According to r2SCAN, an O atom (bonded to 3 Ga; 2.94 Å from the defect) at an O vacancy holding one H (charge +1; as H on metal; the missing O was bonded to 1 Ga and 2 Zn; nearest metals Ga at 1.8 Å, Zn at 2.1 Å, Zn at 2.8 Å, In at 3.1 Å and Ga at 3.7 Å) in amorphous InGaZnO4 of low density (4.75 g/cm³) (remark: such values missed their lab check; a learned potential made the glass) has a ¹⁷O NMR quadrupolar coupling parameter C_Q of 5.35 MHz and a ηQ of 0.87.